Computed values

## methylated amorphous SiO2 with 2.8 Si-CH3/nm² and 1.4 OH/nm² (model of SiOCH), reaction [C4H9O3P]H* + RuCp2 → [C4H9O3P]Ru(C5H5)* + CpH (RuCp2 = bis(cyclopentadienyl)ruthenium) at a full inhibitor layer of butylphosphonic acid (bound by BuPO3H2 + OH* → PC4H10O3* + H2O; 0.7 per nm²), surface cell area 1.45 nm²
ωB97M-V//r²SCAN+rVV10 results
remark: not checked against measurements; one patch of a glass that a learned potential made; the slab may have a lower form
ΔE_TS (vs. separated reactants): 1.86 eV
activation barrier from the adsorbed state: 2.69 eV
ΔE, separated reactants → adsorbed products: 0.76 eV
reaction energy including product desorption, relative to the separated reactants: 1.78 eV

## amorphous HfO2 with 6.7 OH per nm², reaction O-H* + Hf(NMe2)4 → O-Hf(NMe2)3* + HNMe2 (Hf(NMe2)4 = tetrakis(dimethylamido)hafnium) at a full inhibitor layer of hexanethiol (bound by HexSH + OH* → C6H13S* + H2O; 4.2 per nm²), 1.19 nm² cell
r²SCAN+rVV10 results
remark: not checked against measurements; a higher saddle may lie on the way; one patch of a glass that a learned potential made; the top may be a constrained point on the way into the layer
ΔE_TS (vs. separated reactants): 1.98 eV
increase in TS energy caused by the inhibitor, relative to the uninhibited surface, each at its best site: 4.04 eV

## organosilicate glass (SiCOH) with CH2 as a quarter of its bridges (modelled as Si32C16O48H32), reaction Si-O + HCl → Si-Cl + H-O of one molecule with one Si-O bond, at one 1.63 Å bond picked as typical, with the attacked Si bonded to 3 O and 1 C, and the leaving O to 2 Si at an angle of 140° to the bond
rev-vdW-DF2 on r²SCAN+rVV10 geometries results
remark: barely checked against measurements; the glass is a bond-switching model; probably about 0.2 eV too low, to judge by coupled cluster on molecules; the attacked bond doesn't fully break
barrier height ΔE‡ relative to the infinitely separated molecule and glass: 1.42 eV
reaction barrier measured from the molecule's most stable state beside the bond: 1.76 eV

## organosilicate glass (SiCOH) with CH3/Si = 2/3 (Si27C18O45H54 model), reaction Si-O + H2S → Si-SH + H-O of one molecule with one Si-O bond, for cleavage of one 1.63 Å bond selected for a low transition-state energy, where the attacked Si has 4 O neighbors and the departing O has 2 Si neighbors, with an Si–O–Si angle of 126°
rev-vdW-DF2 on r²SCAN+rVV10 geometries results
remark: barely checked against measurements; the glass is a bond-switching model; probably about 0.2 eV too low, to judge by coupled cluster on molecules
barrier height ΔE‡ relative to the infinitely separated molecule and glass: 1.30 eV
reaction barrier measured from the molecule's most stable state beside the bond: 1.62 eV

## clean (001) surface of C54-TiSi2, reaction [C4H9S]* + HfCl4 → Cl* + [C4H9S]HfCl3 at a full inhibitor layer of butanethiol (bound by BuSH → C4H9S* + H*; 5.1 per nm²), less one molecule per cell,, surface cell area 1.57 nm²
optB88-vdW//r²SCAN+rVV10 results
remark: not checked against measurements; from a constrained structure, not a true saddle; the products lie above the transition state; the slab has a lower form; the top may be a constrained point on the way into the layer
ΔE_TS (vs. separated reactants): -0.07 eV

## hydrogenated amorphous SiCN with 39 atomic percent hydrogen (simulated as Si36N22C28H54), reaction Si-CH3 + H2O → Si-OH + CH4 of one molecule with one Si-CH3 bond, one bond chosen as representative, 1.86 Å long, coordination 2 N + 2 C at the attacked Si and 3 H + 1 Si at the leaving C, angles to the bond at that C 110°, 110°, 113°
r²SCAN+rVV10 results
remark: barely checked against measurements; the glass is a bond-switching model; probably about 0.2 eV too low, to judge by coupled cluster on molecules
barrier height ΔE‡ relative to the infinitely separated molecule and glass: 1.72 eV
reaction barrier measured from the molecule's most stable state beside the bond: 2.24 eV

## amorphous Si3N4 surface with 4.3 NH2 nm⁻² and 4.3 NH nm⁻², reaction N-H* + MoO2Cl2 → N-MoO2Cl* + HCl at a full inhibitor layer of acetylacetone (enol) (bound by Hacac + NH2* → C5H7O2* + NH3; 3.4 per nm²), less one molecule per cell,, surface cell area 1.16 nm²
ωB97M-V//r²SCAN+rVV10 results
remark: not checked against measurements; its edge-sharing tetrahedra may be unusually reactive; one patch of a glass that a learned potential made; the slab has a lower form
ΔE_TS (vs. separated reactants): 0.10 eV
activation barrier from the adsorbed state: 1.13 eV
ΔE, separated reactants → adsorbed products: -0.10 eV
reaction energy including product desorption, relative to the separated reactants: 0.22 eV

## hydroxylated monoclinic ZrO2(-111), with 4.5 bridging OH per nm², reaction O-[C4H12NSi]* + Zr(NMe2)4 → O-Zr(NMe2)3* + [C4H12NSi]NMe2* (Zr(NMe2)4 = tetrakis(dimethylamido)zirconium) at a full inhibitor layer of bis(dimethylamino)dimethylsilane (bound by SiMe2(NMe2)2 + H* → SiC4H12N* + C2H7N; 2.3 per nm²), less one molecule per cell,, 1.33 nm² cell
r²SCAN+rVV10 results
remark: not checked against measurements; an unconfirmed saddle
ΔE_TS (vs. separated reactants): 1.90 eV
activation barrier from the adsorbed state: 3.98 eV

## clean W(110), reaction [C4H7O]* + Mo(PhEt)2 → [C4H7O]Mo(PhEt)* + PhEt (Mo(PhEt)2 = bis(ethylbenzene)molybdenum) at a full inhibitor layer of butanal (bound by butanal → C4H7O* + ½ H2; 4.0 per nm²), surface cell area 1.48 nm²
optB88-vdW//r²SCAN+rVV10 results
remark: not checked against measurements; a structure isn't fully relaxed; from a constrained structure, not a true saddle
ΔE_TS (vs. separated reactants): 1.09 eV
activation barrier from the adsorbed state: 2.11 eV

## low-k organosilicate glass (SiCOH) with a 1:1 CH3:Si ratio (Si22C22O33H66 supercell), reaction Si-CH3 + NH3 → Si-NH2 + CH4 of one molecule with one Si-CH3 bond, one bond chosen as representative, 1.85 Å long, coordination 3 O + 1 C at the attacked Si and 3 H + 1 Si at the leaving C, angles to the bond at that C 110°, 111°, 112°
r²SCAN+rVV10 results
remark: barely checked against measurements; the glass is a bond-switching model; probably about 0.2 eV too low, to judge by coupled cluster on molecules
barrier height ΔE‡ relative to the infinitely separated molecule and glass: 2.25 eV
reaction barrier measured from the molecule's most stable state beside the bond: 2.18 eV

## amorphous As2Se3 network, reaction As-As + H2O → As-OH + H-As of one molecule with one As-As bond, at one 2.57 Å bond picked as typical, with the attacked As bonded to 2 Se and 1 As, and the leaving As to 2 Se and 1 As at angles of 96° and 97° to the bond
r²SCAN on r²SCAN+rVV10 geometries results
remark: barely checked against measurements; a learned potential made the glass; probably about 0.2 eV too low, to judge by coupled cluster on molecules; the highest of 2 saddles; a higher saddle may lie on the way
barrier height ΔE‡ relative to the infinitely separated molecule and glass: 2.18 eV
reaction barrier measured from the molecule's most stable state beside the bond: 2.23 eV

## amorphous Al2SiO5 network, reaction Al-O + H2O → Al-OH + H-O of one molecule with one Al-O bond, breaking one 1.92 Å bond, chosen for its low saddle-point energy, between an attacked Al with 5 O ligands and a leaving O linking 3 Al at 124° and 127° to the bond
rev-vdW-DF2 on r²SCAN+rVV10 geometries results
remark: barely checked against measurements; a learned potential made the glass; probably about 0.2 eV too low, to judge by coupled cluster on molecules; the search is unsure in glasses with a metal; a higher saddle may lie on the way
barrier height ΔE‡ relative to the infinitely separated molecule and glass: -0.96 eV
reaction barrier measured from the molecule's most stable state beside the bond: 0.64 eV